Simulation summary

Within BEEF-vdW on rev-vdW-DF2 geometries, an ordered monolayer of the carboxylic acid C9H18O2 (R-COOH → RCOO* + ½ H2, R = octyl) on clean nickel (111) surface (remark: this kind of calculation missed its lab check) is found to have a packing density with the lowest energy per molecule among 3.85, 4.81 and 5.5 of 3.85 molecules/nm².
An ordered monolayer of the sulfonic acid C6H6O3S (R-SO3H → RSO3* + H*, R = phenyl, H* on a surface anion) on bare tetragonal SrTiO3(001), TiO2-ended was studied in rev-vdW-DF2 (remark: this kind of calculation missed its lab check), where its packing density with the lowest energy per molecule among 2.2, 3.3 and 4.95 equals 3.30 molecules/nm².
An ordered monolayer of the thiol C10H5F17S (R-SH → RS* + H*, R = 1H,1H,2H,2H-perfluorodecyl, H* on a surface anion) on bare β-Ga2O3(010) was studied in r²SCAN+rVV10 on rev-vdW-DF2 geometries (remark: this kind of calculation missed its lab check), where its grafting density σ with the lower energy per molecule (tested at 1.46 and 2.91) equals 1.46 molecules/nm².
Within BEEF-vdW on rev-vdW-DF2 geometries, an ordered monolayer of the alcohol C4H10O (R-OH → RO* + ½ H2, R = butyl) on clean gold (111) surface (remark: this kind of calculation missed its lab check; without the herringbone reconstruction) is found to have a packing density with the lowest energy per molecule among 3.92, 4.58 and 5.49 of 4.58 molecules/nm².
Within r²SCAN+rVV10 on rev-vdW-DF2 geometries, an ordered monolayer of the phosphonic acid C12H27O3P (R-PO(OH)2 → RPO3H* + ½ H2, R = dodecyl) on bare WC(0001), ending in W (remark: this kind of calculation missed its lab check) is found to have a packing density with the lowest energy per molecule among 3.42, 3.9 and 4.55 of 4.55 molecules/nm².
Within rev-vdW-DF2, an ordered monolayer of the amine C6H7N (R-NH2 → RNH2*, R = phenyl) on bare m-ZrO$_{2}$(001) surface (remark: this kind of calculation missed its lab check; at one density or more, includes a rearrangement of the surface) is found to have a grafting density σ with the lower energy per molecule (tested at 2.48 and 3.73) of 2.48 molecules/nm².
Within optB88-vdW on rev-vdW-DF2 geometries, an ordered monolayer of the thiol C12H23F3S (R-SH → RS* + H*, R = 12,12,12-trifluorododecyl, H* on a surface anion) on bare wurtzite ZnO(10-10) (remark: this kind of calculation missed its lab check) is found to have a packing density with the lowest energy per molecule among 2.39, 2.98 and 3.98 of 2.98 molecules/nm².
An ordered monolayer of the phosphonic acid C6H7O3P (R-PO(OH)2 → RPO3H* + H*, R = phenyl, H* on a surface anion) on uncoated hexagonal La$_{2}$O$_{3}$ (0001) was studied in rev-vdW-DF2 (remark: this kind of calculation missed its lab check; at one density or more, protons moved, so the layer isn't quite the equation's product; at one density or more, includes a rearrangement of the surface), where its packing density with the lowest energy per molecule among 2.99, 3.74 and 4.99 equals 2.99 molecules/nm².
Within rev-vdW-DF2, an ordered monolayer of C6H6O (R-OH → RO* + H*, R = phenyl, H* on a surface anion) on unmodified GaN (10$\bar{1}$0) surface (remark: this kind of calculation missed its lab check) is found to have a packing density with the lowest energy per molecule among 2.43, 3.04 and 4.06 of 3.04 molecules/nm².
An ordered monolayer of C6H6O (R-OH → RO* + H*, R = phenyl, H* on a surface anion) on clean rutile TiO$_{2}$ (110) surface was studied in rev-vdW-DF2 (remark: this kind of calculation missed its lab check; sensitive to the slab's thickness; at one density or more, not every molecule is bonded to the surface; at one density or more, protons moved, so the layer isn't quite the equation's product), where its packing density with the lowest energy per molecule among 2.61, 3.49 and 5.23 equals 2.61 molecules/nm².
Within optB88-vdW on rev-vdW-DF2 geometries, an ordered monolayer of C6H6O (R-OH → RO* + ½ H2, R = phenyl) on bare NiAl(110) (remark: this kind of calculation missed its lab check) is found to have a grafting density σ with the lower energy per molecule (tested at 3.46 and 4.33) of 4.33 molecules/nm².
Within r²SCAN+rVV10 on rev-vdW-DF2 geometries, an ordered monolayer of the thiol C11H22S (R-SH → RS* + H*, R = undec-10-enyl, H* on a surface anion) on clean rutile SnO$_{2}$ (110) surface (remark: this kind of calculation missed its lab check; sensitive to the slab's thickness) is found to have a packing density with the lowest energy per molecule among 2.33, 3.11 and 4.66 of 2.33 molecules/nm².
An ordered monolayer of the phosphonic acid C12H27O3P (R-PO(OH)2 → RPO3H* + ½ H2, R = dodecyl) on clean copper (110) surface was studied in optB88-vdW on rev-vdW-DF2 geometries (remark: this kind of calculation missed its lab check), where its packing density with the lowest energy per molecule among 3.19, 3.72 and 4.46 equals 4.46 molecules/nm².
An ordered monolayer of the alcohol C10H5F17O (R-OH → RO* + ½ H2, R = 1H,1H,2H,2H-perfluorodecyl) on bare TiN(100) was studied in rev-vdW-DF2 (remark: this kind of calculation missed its lab check), where its packing density with the lowest energy per molecule among 2.8, 3.2 and 3.74 equals 3.20 molecules/nm².
An ordered monolayer of the amine C6H7N (R-NH2 → RNH2*, R = phenyl) on unmodified MgO (100) surface was studied in r²SCAN+rVV10 on rev-vdW-DF2 geometries (remark: this kind of calculation missed its lab check; at one density or more, not every molecule is bonded to the surface), where its packing density with the lowest energy per molecule among 3.25, 3.79 and 4.55 equals 3.25 molecules/nm².
An ordered monolayer of the amine C18H39N (R-NH2 → RNH2*, R = octadecyl) on clean (001) surface of tetragonal, β-Mo$_{2}$N-structured W$_{2}$N was studied in rev-vdW-DF2 (remark: this kind of calculation missed its lab check), where its grafting density σ with the lower energy per molecule (tested at 3.64 and 5.46) equals 3.64 molecules/nm².
An ordered monolayer of the alkyne C12H5F17 (Si-H* + R-C≡CH → Si-CH=CHR*, R = 1H,1H,2H,2H-perfluorodecyl) on Si(110), with one H on each top Si atom was studied in rev-vdW-DF2 (remark: this kind of calculation missed its lab check), where its grafting density σ with the lower energy per molecule (tested at 2.39 and 3.19) equals 2.39 molecules/nm².
An ordered monolayer of the phosphonic acid C12H11O3P (R-PO(OH)2 → RPO3H* + ½ H2, R = biphenyl-4-yl) on bare Ag(111) was studied in rev-vdW-DF2 (remark: this kind of calculation missed its lab check), where its packing density with the lowest energy per molecule among 3.47, 3.97 and 4.63 equals 4.63 molecules/nm².
Within optB88-vdW on rev-vdW-DF2 geometries, an ordered monolayer of the carboxylic acid C8H8O2 (R-COOH → RCOO* + ½ H2, R = benzyl) on bare Ta(110) (remark: this kind of calculation missed its lab check; at one density or more, a carboxylate has bent over, and binds through its carbon too) is found to have a packing density with the lowest energy per molecule among 3.72, 4.35 and 5.21 of 3.72 molecules/nm².
Within BEEF-vdW on rev-vdW-DF2 geometries, an ordered monolayer of the carboxylic acid C13H26O2 (R-COOH → RCOO* + ½ H2, R = dodecyl) on unmodified TiC (100) surface (remark: this kind of calculation missed its lab check) is found to have a packing density with the lowest energy per molecule among 3.57, 4.29 and 5.36 of 4.29 molecules/nm².
An ordered monolayer of the thiol C6H6S (R-SH → RS* + H*, R = phenyl, H* on a surface anion) on unmodified AlN (10$\bar{1}$0) surface was studied in rev-vdW-DF2 (remark: this kind of calculation missed its lab check), where its packing density with the lowest energy per molecule among 2.59, 3.24 and 4.32 equals 2.59 molecules/nm².
An ordered monolayer of the carboxylic acid C8H8O2 (R-COOH → RCOO* + ½ H2, R = benzyl) on bare Ru(0001) was studied in BEEF-vdW on rev-vdW-DF2 geometries (remark: this kind of calculation missed its lab check), where its packing density with the lowest energy per molecule among 3.17, 3.97 and 4.54 equals 3.97 molecules/nm².
An ordered monolayer of C6H6O (R-OH → RO* + ½ H2, R = phenyl) on clean tungsten (110) surface was studied in r²SCAN+rVV10 on rev-vdW-DF2 geometries (remark: this kind of calculation missed its lab check; at one density or more, a ring has leant over, and binds through its carbons), where its packing density with the lowest energy per molecule among 3.54, 4.04 and 4.72 equals 4.04 molecules/nm².
Within rev-vdW-DF2, an ordered monolayer of the phosphonic acid C6H2F5O3P (R-PO(OH)2 → RPO3H* + ½ H2, R = pentafluorophenyl) on unmodified RuAl (110) surface (remark: this kind of calculation missed its lab check; r2SCAN+rVV10's magnetism here may be an artefact) is found to have a packing density with the lowest energy per molecule among 2.66, 3.19 and 3.99 of 3.99 molecules/nm².